Computed values

TiMnRhGe (titanium manganese rhodium germanide) (No. 216) (under biaxial strain of +0.8% in the (001) plane) was studied in PBEsol+DMFT, where its calculated E_gap equals 0.00 eV.

Within GW (G0W0@HSE06), alpha-AgGaO2 (No. 166) (+2% uniaxial deformation along [11-20]) is found to have a calculated smallest valence-to-conduction band gap at the same k-point of 3.803 eV. In experiments on unstrained AgGaO2 (β, cristobalite structure, Pna21), the band gap is 2.18 eV.